{"compound": "the gas-phase dissociative electron attachment e⁻ + (SiMe2OMe)2O → CH3OSi(CH3)OSi(CH3)2OCH3⁻ + CH3", "system": "parent molecule: 1,3-dimethoxytetramethyldisiloxane", "method": "r2SCAN-D4//ωB97X-D3(BJ)", "remark": "not checked against measurements", "thermodynamic threshold (T = 0 K) [eV]": 2.65}
{"compound": "electron-induced fragmentation of a free SiCl3(NSi2H6) molecule into SiCl3 + NSi2H6⁺ + 2e⁻ with the ion in a rearranged structure", "method": "ωB97M-V//ωB97X-D3(BJ)", "remark": "not checked against measurements", "thermodynamic threshold (T = 0 K) [eV]": 10.74}